DFT results

LAK with a full core hole on r²SCAN geometries predicts that a random O atom in a-In–Ga–Zn–O with cation ratio In:Ga:Zn = 2:1:1 (defect-free) (remark: such values missed their lab check; a learned potential made the glass) has a site-averaged O K-edge XANES centroid for O coordinated by 1 In + 2 Ga + 1 Zn (4 sites, range 528–548 eV, broadening 1 eV, aligned to the experimental ZnO peak) of 538.60 eV and a site-averaged O K-edge XANES centroid for O coordinated by 1 In + 1 Ga + 1 Zn (5 sites, range 528–548 eV, broadening 1 eV, aligned to the experimental ZnO peak) of 538.42 eV.

LAK with a full core hole on r²SCAN geometries predicts that the O atom (of those within 4 Å) whose 1s level changes most at an O vacancy (charge +2) in amorphous In-Ga-Zn oxide (In:Ga:Zn = 1:3:6) (remark: such values missed their lab check; a learned potential made the glass; some sites aren't minima in HSE06; most sites include a lasting rearrangement of the glass) has a site-averaged O K-edge NEXAFS centroid for the 3 atoms with a first coordination shell of 1 Ga and 2 Zn (528–548 eV window, 1 eV broadening, calibrated to the experimental peak position of ZnO) of 538.70 eV, a site-averaged O K-edge NEXAFS centroid for the 6 atoms with a first coordination shell of 1 Ga and 3 Zn (528–548 eV window, 1 eV broadening, calibrated to the experimental peak position of ZnO) of 538.48 eV, a site-averaged O K-edge XANES centroid for O coordinated by 1 In + 1 Ga + 1 Zn (4 sites, range 528–548 eV, broadening 1 eV, aligned to the experimental ZnO peak) of 538.46 eV, a site-averaged O K-edge XANES centroid for O coordinated by 1 In + 1 Ga + 2 Zn (7 sites, range 528–548 eV, broadening 1 eV, aligned to the experimental ZnO peak) of 538.47 eV, a site-averaged O K-edge NEXAFS centroid for the 3 atoms with a first coordination shell of 1 In and 3 Zn (528–548 eV window, 1 eV broadening, calibrated to the experimental peak position of ZnO) of 538.54 eV and a 3-site mean of the normalised first moment M1/M0 of the O K-edge XAS for absorbers bonded to 4 Zn (528–548 eV integration window, 1 eV broadening, calibrated against the measured ZnO peak) of 538.46 eV.